Computed values

With r²SCAN+rVV10, we obtain for the band of the twist of CH2 bonded to C and N (mixed with the bend of OH bonded to Si; the higher in wavenumber of 2 such; one mode per cell) at the reacting site after the step O-H* + SiMe3(NC4H8) → O-SiMe2(NC4H8)* + CH4 on amorphous SiO<sub>2</sub> with a surface OH density of 4.1 nm⁻² (cell area 1.5 nm²) (remark: one small patch, and a learned potential made the glass; the product may have lower forms) a share of the named motion in the band of 55 %.